Calculated properties

Within r²SCAN+D3(BJ), a neutral S-on-Se antisite in W3VS6Se2 (space group Imm2) (24-atom cell, from the pure elements) is found to have a formation energy of -0.58 eV.

Within MACE-MPA-0 (machine-learned potential), the neutral B self-interstitial in BaRu<sub>2</sub>BP (space group I4mm) (pure-element reservoirs, 25-atom supercell) is found to have a formation energy of 1.70 eV.

Within PET-OMat-S (machine-learned potential), neutral antisite Ga on the Al sublattice (3-fold site) in Ga<sub>5</sub>Al<sub>2</sub>N<sub>5</sub>P<sub>2</sub> (space group P1) (pure-element reservoirs, 28-atom supercell) is found to have a formation energy of 1.42 eV.

Within HSE, neutral antisite S on the C sublattice in Sc<sub>8</sub>CN<sub>3</sub>S<sub>3</sub> (space group R-3m) (pure-element reservoirs, 60-atom supercell) (remark: doubtful: it includes the strain energy of another functional's geometry) is found to have a formation energy of -1.39 eV.

Within HSE, a neutral vacancy on the Rh sublattice in TiRh<sub>2</sub>Sn (space group I4/mmm) (pure-element reservoirs, 32-atom supercell) (remark: doubtful: it includes the strain energy of another functional's geometry) is found to have a formation energy of 2.31 eV.

Within GGA-PBEsol, neutral antisite C on the Si sublattice (next to 3 C and 1 Ge) in Si<sub>4</sub>C<sub>3</sub>Ge (space group Pm) (pure-element reservoirs, 32-atom supercell) (remark: doubtful: a reported test of magnetic order or of stability may not show what is said of it) is found to have a formation energy of 1.95 eV.

Neutral N in an interstitial position in ordered Mg<sub>7</sub>In<sub>0.5</sub>Ga<sub>0.5</sub> (space group P4/mmm) (pure-element reservoirs, 64-atom supercell) was studied in r²SCAN+SOC (remark: doubtful: it includes the strain energy of another functional's geometry), where its formation energy equals -1.54 eV.

Neutral H in an interstitial position in pyrite-type PtP<sub>2</sub> (24-atom supercell, P-rich conditions) was studied in GGA-PBEsol, where its formation energy equals 1.96 eV.

Within GGA-PBEsol, a neutral Si vacancy (site 3 of 4) in CaY3Si8 (space group P-4m2) (24-atom cell, from the pure elements) is found to have a formation energy of -0.65 eV.

A neutral vacancy on the O sublattice in Ba<sub>2</sub>ScBiO<sub>6</sub> (space group R-3) (pure-element reservoirs, 30-atom supercell) was studied in HSE (remark: doubtful: it includes the strain energy of another functional's geometry), where its formation energy equals 2.13 eV.

Within SevenNet-l3i5 (machine-learned potential), a neutral Ga vacancy in MgLaPd2Ga (space group I-4m2) (25-atom cell, from the pure elements) is found to have a formation energy of 1.31 eV.

Within HSE, neutral antisite Ga on the In sublattice (next to 3 As and 1 P) in In<sub>3</sub>Ga<sub>5</sub>P<sub>2</sub>As<sub>6</sub> (space group C2) (pure-element reservoirs, 32-atom supercell) (remark: doubtful: it includes the strain energy of another functional's geometry) is found to have a formation energy of -0.28 eV.

Neutral C in an interstitial position in V<sub>6</sub>PtAl (space group Pm-3) (pure-element reservoirs, 32-atom supercell) was studied in HSE (remark: doubtful: it includes the strain energy of another functional's geometry), where its formation energy equals 0.90 eV.

Within HSE, a neutral Mo vacancy in NbV2Mo (space group P4/mmm) (32-atom cell, from the pure elements) (remark: doubtful: it includes the strain energy of another functional's geometry) is found to have a formation energy of 3.41 eV.

Within HSE, the neutral Ca self-interstitial in Ca<sub>3</sub>SnSe<sub>4</sub> (space group Cmmm) (pure-element reservoirs, 32-atom supercell) (remark: doubtful: it includes the strain energy of another functional's geometry) is found to have a formation energy of 1.20 eV.

A neutral Mg vacancy (site 3 of 3) in Ba2Mg4GaSn3 (space group P-4m2) (30-atom cell, from the pure elements) was studied in HSE (remark: doubtful: it includes the strain energy of another functional's geometry), where its formation energy equals 1.17 eV.